Compound & Case & Method & Remark & avg. ICOHP (W–W back bonds, intact), before modification, surface W binding 5 added H [eV] & Mean ICOHP of the intact W–W back bonds after modification, for surface W bonded to 5 added H [eV] \\
\hline
H-adsorbed W(110) (θ = 28.3 H/nm², initially adsorbate-free surface) & 0.85 nm² slab cell & r2SCAN+rVV10 & from a provisional projection & -2.60 & -1.99 \\